Simulation summary

r²SCAN predicts that Ga-site Zn in the core of the 30° Ga-core Shockley partial in GaP (No. 216) (Burgers vector 1/6⟨112⟩, line along ⟨110⟩, glide plane (111), core structure: glide set, with its core atoms paired along the line, one defect per 15.4 Å of line) has a d_min(Zn–X) in bulk, X = any neighboring atom, charge state -1 of 2.35 Å and a net charge on the zinc atom from Löwdin population analysis, for the bulk defect with total charge -1 of 1.29 e.